Calculated properties

ωB97M-V//ωB97X-D3(BJ) predicts that Ir(CH2CHCH2)(CO)3 + HI → IrH(CH2CHCH2)I(CO)3 (gas phase, oxidative addition) (remark: this method missed its lab check on activation energies; part of the path wasn't followed, so the barrier may be higher) has a Δ‡H at 298 K (singlet PES, referenced to separated reactants) of 46.2 kJ/mol. ωB97M-V//ωB97X-D3(BJ) predicts that the gas-phase abstraction MoH2(EtCp)2 + NH2 → MoH(EtCp)2 + NH3 (remark: this method missed its lab check on activation energies) has an enthalpic barrier at 298 K from infinitely separated reactants along the doublet reaction path of -10.8 kJ/mol. r²SCAN-D4//ωB97X-D3(BJ) predicts that the gas-phase proton-transfer reaction AlH(CH3)2 + H2O2 → AlH(CH3)(OOH) + CH4 (remark: the same calculation in ωB97M-V missed its lab check on activation energies) has a Δ‡H at 298 K (singlet PES, referenced to separated reactants) of -29.3 kJ/mol. PBE0-D3(BJ)//ωB97M-V gives the gas-phase reaction Bi(iPr)3 → BiH(iPr)2 + propene (remark: not checked against measurements) a single-step barrier height in enthalpy at 298 K of 210.0 kJ/mol. PW6B95-D3(BJ)//ωB97X-D3(BJ) predicts that the gas-phase protolysis Ir(acac)(cod) + (CH3)2NNH2 → Ir(CH3N(CH3)NH)(cod) + Hacac (Hacac: acetylacetone (enol), acac: acetylacetonate, cod: 1,5-cyclooctadiene) (remark: the same calculation in ωB97M-V missed its lab check on activation energies; the saddle lies below the separated products) has a Δ‡H at 298 K (singlet PES, referenced to separated reactants) of 73.9 kJ/mol. r²SCAN-D4//ωB97X-D3(BJ) predicts that the gas-phase abstraction Mo((CH3)3CN)2Cl2 + OH → Mo(CH3C(CH2)(CH3)N)((CH3)3CN)Cl2 + H2O (remark: the same calculation in ωB97M-V missed its lab check on activation energies) has an enthalpic barrier at 298 K from infinitely separated reactants along the doublet reaction path of -34.9 kJ/mol. ωB97M-V//ωB97X-D3(BJ) predicts that SnH3(CH3) + BH3 → SnH4 + BH2CH3 (gas-phase ligand exchange) (remark: not checked against measurements) has a Δ‡H at 298 K (singlet PES, referenced to separated reactants) of 35.7 kJ/mol. PBE0-D3(BJ)//ωB97X-D3(BJ) predicts that the gas-phase abstraction Co(acac)2 + Cl → Co(CH3C(O)CHC(CH2)O)(acac) + HCl (acac: acetylacetonate) (remark: the same calculation in ωB97M-V missed its lab check on activation energies) has an activation enthalpy at 298 K (from separated reactants, quintet path) of -37.5 kJ/mol. r²SCAN-D4//ωB97X-D3(BJ) predicts that the gas-phase protolysis Ru(MeCp)2 + N2H4 → Ru(NH2NH)(MeCp) + MeCpH (MeCpH: 1-methylcyclopentadiene) (remark: the same calculation in ωB97M-V missed its lab check on activation energies; the saddle lies below the separated products; part of the path wasn't followed, so the barrier may be higher) has a Δ‡H at 298 K (singlet PES, referenced to separated reactants) of 159.2 kJ/mol. PW6B95-D3(BJ)//ωB97X-D3(BJ) gives the gas-phase proton-transfer reaction VCl4 + HI → VCl3I + HCl (remark: the same calculation in ωB97M-V missed its lab check on activation energies) an enthalpic barrier at 298 K from infinitely separated reactants along the doublet reaction path of 57.9 kJ/mol. ωB97M-V//ωB97X-D3(BJ) predicts that the gas-phase proton-transfer reaction SiH2ClF + HF → SiH2F2 + HCl (remark: this method missed its lab check on activation energies) has a Δ‡H at 298 K (singlet PES, referenced to separated reactants) of 87.3 kJ/mol. CCSD(T)//ωB97X-D3(BJ) gives the gas-phase abstraction Sn(CH3)4 + O → Sn(CH2)(CH3)3 + OH (remark: the same calculation in ωB97M-V missed its lab check on activation energies; its basis overbinds saddles with such heavy atoms, so the barrier is probably too low) a ΔH‡ (298 K, triplet path, vs. separated reactants) of 28.3 kJ/mol. r²SCAN-D4//ωB97X-D3(BJ) predicts that the gas-phase protolysis MoCp2Cl2 + N2H4 → Mo(NH2NH)CpCl2 + CpH (remark: the same calculation in ωB97M-V missed its lab check on activation energies; a far lower saddle may exist) has a Δ‡H at 298 K (singlet PES, referenced to separated reactants) of 47.5 kJ/mol. r²SCAN-D4//ωB97X-D3(BJ) predicts that the gas-phase abstraction Rh(C2H4)2(acac) + NH2 → Rh(CH3C(O)CHC(CH2)O)(C2H4)2 + NH3 (acac: acetylacetonate) (remark: the same calculation in ωB97M-V missed its lab check on activation energies) has an enthalpic barrier at 298 K from infinitely separated reactants along the doublet reaction path of 2.1 kJ/mol. ωB97M-V//ωB97X-D3(BJ) gives the gas-phase oxidative addition NbCp(CO)3 + CH3CH2I → Nb(C2H5)CpI(CO)3 (remark: this method missed its lab check on activation energies; backside and radical paths weren't searched) a Δ‡H at 298 K (singlet PES, referenced to separated reactants) of 29.3 kJ/mol. r²SCAN-D4//ωB97X-D3(BJ) gives the protolysis AlH(CH3)2 + (CH3)2NNH2 → AlH(CH3N(CH3)NH)(CH3) + CH4 (gas phase) (remark: the same calculation in ωB97M-V missed its lab check on activation energies) a Δ‡H at 298 K (singlet PES, referenced to separated reactants) of -10.5 kJ/mol. PW6B95-D3(BJ)//ωB97X-D3(BJ) gives the gas-phase proton-transfer reaction Ta(CH3)3Cl2 + N2H4 → Ta(NH2NH)(CH3)2Cl2 + CH4 (remark: the same calculation in ωB97M-V missed its lab check on activation energies) a Δ‡H at 298 K (singlet PES, referenced to separated reactants) of 13.9 kJ/mol. PW6B95-D3(BJ)//ωB97X-D3(BJ) predicts that the gas-phase proton-transfer reaction Ga(C2H5)2Cl + HCl → Ga(C2H5)Cl2 + C2H6 (remark: the same calculation in ωB97M-V missed its lab check on activation energies) has a Δ‡H at 298 K (singlet PES, referenced to separated reactants) of 32.1 kJ/mol. r²SCAN-D4//ωB97X-D3(BJ) predicts that the gas-phase protolysis BCl(OCH3)2 + CH3OH → B(OCH3)3 + HCl (remark: the same calculation in ωB97M-V missed its lab check on activation energies) has a Δ‡H at 298 K (singlet PES, referenced to separated reactants) of 14.5 kJ/mol. ωB97M-V//ωB97X-D3(BJ) predicts that RhCl3 + HF → RhHCl3F (gas phase, oxidative addition) (remark: this method missed its lab check on activation energies; a ground state's spin is unsure; part of the path wasn't followed, so the barrier may be higher) has a ΔH‡ (298 K, triplet path, vs. separated reactants) of 186.1 kJ/mol. PW6B95-D3(BJ)//ωB97X-D3(BJ) predicts that ScBr3 + SiCl4 → ScBr2Cl + SiBrCl3 (gas-phase ligand exchange) (remark: not checked against measurements) has a Δ‡H at 298 K (singlet PES, referenced to separated reactants) of 35.4 kJ/mol. r²SCAN-D4//ωB97X-D3(BJ) gives the gas-phase proton-transfer reaction Ga(CH3)2I + HI → Ga(CH3)I2 + CH4 (remark: the same calculation in ωB97M-V missed its lab check on activation energies) a Δ‡H at 298 K (singlet PES, referenced to separated reactants) of 17.0 kJ/mol. ωB97M-V//ωB97X-D3(BJ) predicts that the gas-phase silylation Sc(acac)3 + SiH4 → Sc(SiH3)(acac)2 + Hacac (Hacac: acetylacetone (enol), acac: acetylacetonate) (remark: not checked against measurements; the saddle lies below the separated products) has a Δ‡H at 298 K (singlet PES, referenced to separated reactants) of 206.5 kJ/mol. PBE0-D3(BJ)//ωB97X-D3(BJ) predicts that the gas-phase ligand exchange W((CH3)3CN)2(N(CH3)2)2 + SiH2Cl2 → W((CH3)3CN)2(N(CH3)2)Cl + SiH2ClN(CH3)2 (remark: not checked against measurements) has a Δ‡H at 298 K (singlet PES, referenced to separated reactants) of 3.1 kJ/mol.